With RPBE, we obtain for Nb/β-Mo2N(001) (single adatom, clean surface) (remark: the same calculation in r2SCAN+rVV10 missed its lab check on metal adatoms; the adatom is metastable, as it's lower once it enters or rearranges the surface) an Ead, free-atom reference (negative for exothermic adsorption) of -4.598 eV.
Calculations on a lone Re ad-atom directly on RuAl(110), with no layer in between with r2SCAN+rVV10 (remark: this method missed its lab check on metal adatoms; the slab's magnetism may be an artefact) yield an Ead, free-atom reference (negative for exothermic adsorption) of -5.640 eV.
Calculations on a single Na adatom on Fe(100) with RPBE (remark: the same calculation in r2SCAN+rVV10 missed its lab check on metal adatoms) yield an Ead, free-atom reference (negative for exothermic adsorption) of -1.425 eV.
With DFT (PBEsol), we obtain for a single Zr adatom on Pt(100) (remark: the same calculation in r2SCAN+rVV10 missed its lab check on metal adatoms) an Ead, free-atom reference (negative for exothermic adsorption) of -9.767 eV.